## (11$\bar{2}$0) ordered Rb$_{0.5}$K$_{2.5}$As surface (P3m1), 14.4 Å film
r2SCAN results
surface energy per unit area: 0.27 J/m²